## PaOCl (space group R3̄m)
r2SCAN+rVV10 results
electron occupation of the 6d subshell per protactinium atom: 1.7
occupied Pa 6d band center relative to the valence band maximum: -5.31 eV
electron occupation of the 5f subshell per protactinium atom: 1.8
occupied Pa 5f band center relative to the valence band maximum: -1.55 eV
electron occupation of the 2p subshell per oxygen atom: 4.5
occupied O 2p band center relative to the valence band maximum: -6.59 eV

## Nb₃Be₂ (space group P4/mbm)
DFT (r2SCAN) results
electron occupation of the 4d subshell per niobium atom: 4.1
mean energy of the filled niobium 4d states measured from the Fermi level: -1.47 eV

## ScTaRuRh (space group F4̄3m)
DFT (r2SCAN) results
electron occupation of the 3d subshell per scandium atom: 1.8
mean energy of the filled scandium 3d states measured from the Fermi level: -3.19 eV
electron occupation of the 5d subshell per tantalum atom: 3.8
mean energy of the filled tantalum 5d states measured from the Fermi level: -3.42 eV
electron occupation of the 4d subshell per ruthenium atom: 7.4
mean energy of the filled ruthenium 4d states measured from the Fermi level: -3.16 eV

## CrPd₄Pt₃ (space group Immm)
DFT (r2SCAN) results
electron occupation of the 3d subshell per chromium atom: 4.8
mean energy of the filled chromium 3d states measured from the Fermi level: -2.12 eV
electron occupation of the 4d subshell per palladium atom: 9.3
mean energy of the filled palladium 4d states measured from the Fermi level: -2.73 eV
electron occupation of the 5d subshell per platinum atom: 8.9
mean energy of the filled platinum 5d states measured from the Fermi level: -3.37 eV

## C₁₂H₁₄N₂O₄SZn (space group P1̄)
r2SCAN+rVV10 results
electron occupation of the 2p subshell per nitrogen atom: 3.5
occupied N 2p band center relative to the valence band maximum: -4.83 eV
electron occupation of the 1s subshell per hydrogen atom: 0.6
occupied H 1s band center relative to the valence band maximum: -5.80 eV
electron occupation of the 3d subshell per zinc atom: 9.9
occupied Zn 3d band center relative to the valence band maximum: -4.90 eV

## Sc₂Te (space group Immm)
DFT (r2SCAN) results
electron occupation of the 3d subshell per scandium atom: 2.0
mean energy of the filled scandium 3d states measured from the Fermi level: -1.40 eV
electron occupation of the 5s subshell per tellurium atom: 1.7
mean energy of the filled tellurium 5s states measured from the Fermi level: -12.63 eV
electron occupation of the 5p subshell per tellurium atom: 4.6
mean energy of the filled tellurium 5p states measured from the Fermi level: -4.39 eV

## K₂Pd₃PtSe₆ (space group R3̄m)
r2SCAN+rVV10 results
electron occupation of the 4p subshell per selenium atom: 4.5
occupied Se 4p band center relative to the valence band maximum: -2.62 eV

## BiSb3Te6 (space group R-3m)
r2SCAN+rVV10 results
electron occupation of the 5s subshell per tellurium atom: 1.9
occupied Te 5s band center relative to the valence band maximum: -11.25 eV
electron occupation of the 5p subshell per tellurium atom: 4.3
occupied Te 5p band center relative to the valence band maximum: -2.75 eV

## ZrTiSnC (space group P6₃mc)
DFT (r2SCAN) results
electron occupation of the 5p subshell per tin atom: 2.8
mean energy of the filled tin 5p states measured from the Fermi level: -3.27 eV
electron occupation of the 2p subshell per carbon atom: 3.3
mean energy of the filled carbon 2p states measured from the Fermi level: -3.59 eV

## YTa₂Fe₃ (space group P4/mmm)
DFT (r2SCAN) results
electron occupation of the 4d subshell per yttrium atom: 2.3
mean energy of the filled yttrium 4d states measured from the Fermi level: -1.67 eV
electron occupation of the 5d subshell per tantalum atom: 4.1
mean energy of the filled tantalum 5d states measured from the Fermi level: -2.59 eV
electron occupation of the 3d subshell per iron atom: 6.9
mean energy of the filled iron 3d states measured from the Fermi level: -1.71 eV

## FePd₁₅Bi₄ (space group P4/mmm)
DFT (r2SCAN) results
electron occupation of the 3d subshell per iron atom: 6.3
mean energy of the filled iron 3d states measured from the Fermi level: -4.13 eV
electron occupation of the 4d subshell per palladium atom: 9.3
mean energy of the filled palladium 4d states measured from the Fermi level: -2.93 eV
electron occupation of the 6s subshell per bismuth atom: 1.7
mean energy of the filled bismuth 6s states measured from the Fermi level: -11.52 eV

## SrNi₄Bi₁₂ (space group Im3̄)
r2SCAN+rVV10 results
electron occupation of the 3d subshell per nickel atom: 8.9
mean energy of the filled nickel 3d states measured from the Fermi level: -2.05 eV
electron occupation of the 6s subshell per bismuth atom: 1.9
mean energy of the filled bismuth 6s states measured from the Fermi level: -11.09 eV
electron occupation of the 6p subshell per bismuth atom: 3.3
mean energy of the filled bismuth 6p states measured from the Fermi level: -3.02 eV

## CsZnSnCl₅ (space group C2/c)
r2SCAN+rVV10 results
electron occupation of the 5p subshell per cesium atom: 6.0
occupied Cs 5p band center relative to the valence band maximum: -7.36 eV
electron occupation of the 3d subshell per zinc atom: 10
occupied Zn 3d band center relative to the valence band maximum: -6.34 eV
electron occupation of the 5s subshell per tin atom: 1.9
occupied Sn 5s band center relative to the valence band maximum: -4.76 eV

## Rb₂Fe₂O(AsO₄)₂ (space group Pnma)
r2SCAN+U results
electron occupation of the 4p subshell per rubidium atom: 6.0
occupied Rb 4p band center relative to the valence band maximum: -9.13 eV
electron occupation of the 3d subshell per iron atom: 5.6
occupied Fe 3d band center relative to the valence band maximum: -6.06 eV
electron occupation of the 4s subshell per arsenic atom: 0.5
occupied As 4s band center relative to the valence band maximum: -9.06 eV

## AgGaAl₂ (space group P4/mmm)
DFT (r2SCAN) results
electron occupation of the 3p subshell per aluminum atom: 2.2
mean energy of the filled aluminum 3p states measured from the Fermi level: -4.27 eV

## CoRh₂Ge₄ (space group C2/m)
DFT (r2SCAN) results
electron occupation of the 4p subshell per germanium atom: 2.5
mean energy of the filled germanium 4p states measured from the Fermi level: -3.43 eV

## NiCo₃O₈ (space group R3̄m)
r2SCAN+U+rVV10 results
electron occupation of the 3d subshell per nickel atom: 7.9
occupied Ni 3d band center relative to the valence band maximum: -3.59 eV
electron occupation of the 3d subshell per cobalt atom: 6.9
occupied Co 3d band center relative to the valence band maximum: -3.52 eV
electron occupation of the 2p subshell per oxygen atom: 4.8
occupied O 2p band center relative to the valence band maximum: -3.00 eV

## KAgCd2Cl6 (space group C2/c)
r2SCAN+rVV10 results
electron occupation of the 3p subshell per chlorine atom: 5.7
occupied Cl 3p band center relative to the valence band maximum: -2.32 eV

## CdHf(BO₃)₂ (space group R3̄)
DFT (r2SCAN) results
electron occupation of the 4d subshell per cadmium atom: 10
occupied Cd 4d band center relative to the valence band maximum: -6.08 eV
electron occupation of the 5d subshell per hafnium atom: 1.6
occupied Hf 5d band center relative to the valence band maximum: -3.83 eV
electron occupation of the 2p subshell per boron atom: 1.0
occupied B 2p band center relative to the valence band maximum: -4.59 eV

## La₃Ni₃Si₇ (space group Amm2)
DFT (r2SCAN) results
electron occupation of the 3p subshell per silicon atom: 2.8
mean energy of the filled silicon 3p states measured from the Fermi level: -3.62 eV

## Na₂Cu₂CrTe₄ (space group C2/m)
DFT (r2SCAN) results
electron occupation of the 3d subshell per copper atom: 9.8
mean energy of the filled copper 3d states measured from the Fermi level: -2.54 eV
electron occupation of the 3d subshell per chromium atom: 4.8
mean energy of the filled chromium 3d states measured from the Fermi level: -2.13 eV
electron occupation of the 5s subshell per tellurium atom: 1.8
mean energy of the filled tellurium 5s states measured from the Fermi level: -11.16 eV

## Rb2AcUTe4 (space group P2/m)
r2SCAN+rVV10 results
electron occupation of the 5f subshell per uranium atom: 3.2
occupied U 5f band center relative to the valence band maximum: -0.22 eV
electron occupation of the 5s subshell per tellurium atom: 1.7
occupied Te 5s band center relative to the valence band maximum: -10.97 eV
electron occupation of the 5p subshell per tellurium atom: 4.7
occupied Te 5p band center relative to the valence band maximum: -2.62 eV

## Ta4NbRu (space group Cmmm)
DFT (r2SCAN) results
electron occupation of the 5d subshell per tantalum atom: 3.9
mean energy of the filled tantalum 5d states measured from the Fermi level: -2.08 eV
electron occupation of the 4d subshell per niobium atom: 4.5
mean energy of the filled niobium 4d states measured from the Fermi level: -1.78 eV
electron occupation of the 4d subshell per ruthenium atom: 7.2
mean energy of the filled ruthenium 4d states measured from the Fermi level: -2.87 eV

## LaAsSe (space group Pnma)
r2SCAN+rVV10 results
electron occupation of the 4p subshell per selenium atom: 4.6
mean energy of the filled selenium 4p states measured from the Fermi level: -2.30 eV

## C₅H₁₂ClN₃O₂ (space group P2₁)
r2SCAN+rVV10 results
electron occupation of the 2p subshell per nitrogen atom: 4.0
occupied N 2p band center relative to the valence band maximum: -5.90 eV
electron occupation of the 3p subshell per chlorine atom: 5.7
occupied Cl 3p band center relative to the valence band maximum: -0.90 eV

## Ag₁₂Ga₆Sn (space group R3̄)
DFT (r2SCAN) results
electron occupation of the 4d subshell per silver atom: 9.8
mean energy of the filled silver 4d states measured from the Fermi level: -5.25 eV
electron occupation of the 4s subshell per gallium atom: 1.4
mean energy of the filled gallium 4s states measured from the Fermi level: -6.13 eV
electron occupation of the 4p subshell per gallium atom: 2.4
mean energy of the filled gallium 4p states measured from the Fermi level: -3.72 eV

## TiCoRuZn (space group F4̄3m)
DFT (r2SCAN) results
electron occupation of the 3d subshell per titanium atom: 2.9
mean energy of the filled titanium 3d states measured from the Fermi level: -2.02 eV
electron occupation of the 3d subshell per cobalt atom: 7.9
mean energy of the filled cobalt 3d states measured from the Fermi level: -1.66 eV
electron occupation of the 4d subshell per ruthenium atom: 7.7
mean energy of the filled ruthenium 4d states measured from the Fermi level: -2.08 eV

## Mn₂FeV₃(PO₄)₆ (space group P1)
r2SCAN+U results
electron occupation of the 3p subshell per phosphorus atom: 1.0
occupied P 3p band center relative to the valence band maximum: -6.80 eV
electron occupation of the 2p subshell per oxygen atom: 5.0
occupied O 2p band center relative to the valence band maximum: -4.60 eV

## Sr₃Ag₃Au (space group C2/m)
DFT (r2SCAN) results
electron occupation of the 4d subshell per silver atom: 9.9
mean energy of the filled silver 4d states measured from the Fermi level: -5.00 eV
electron occupation of the 5d subshell per gold atom: 9.9
mean energy of the filled gold 5d states measured from the Fermi level: -4.56 eV

## Ni₃Pd₂Cu (space group C2/m)
DFT (r2SCAN) results
electron occupation of the 3d subshell per nickel atom: 8.8
mean energy of the filled nickel 3d states measured from the Fermi level: -2.15 eV
electron occupation of the 4d subshell per palladium atom: 9.4
mean energy of the filled palladium 4d states measured from the Fermi level: -2.98 eV
electron occupation of the 3d subshell per copper atom: 9.7
mean energy of the filled copper 3d states measured from the Fermi level: -2.53 eV

## La2Ag2In (space group Cmmm)
DFT (r2SCAN) results
electron occupation of the 5s subshell per indium atom: 1.2
mean energy of the filled indium 5s states measured from the Fermi level: -5.40 eV
electron occupation of the 5p subshell per indium atom: 2.2
mean energy of the filled indium 5p states measured from the Fermi level: -1.54 eV

## Ra₄PbSe₅ (space group I4)
r2SCAN+rVV10 results
electron occupation of the 6s subshell per lead atom: 1.9
occupied Pb 6s band center relative to the valence band maximum: -6.69 eV
electron occupation of the 6p subshell per lead atom: 1.7
electron occupation of the 4p subshell per selenium atom: 5.3
occupied Se 4p band center relative to the valence band maximum: -0.85 eV